DFT results

Compound & Theory & Remark & Result \\
\hline
film of amorphous Nd₀.₉Zr₀.₁O₁.₁₃N₀.₂₈ on GaN & r²SCAN with hybrid band edges & a learned potential made the glass; 4f levels left out & valence-band offset ΔEv (barrier for holes) -0.464 eV \\
amorphous HfO₂–Ag interface & r²SCAN with HSE06 band edges & a learned potential made the glass; doubtful & p-type SBH 3.87 eV \\
amorphous Sc0.8Al0.2O1.5 on 4H-SiC & r²SCAN with hybrid band edges & a learned potential made the glass & valence-band offset ΔEv (barrier for holes) 2.12 eV \\
PbI₂ monolayer contacted by NiSi₂(111) & r²SCAN+rVV10 with HSE06 band edges & this method failed a lab check: a barrier's change between two contacts, against spectra & p-type SBH 2.36 eV \\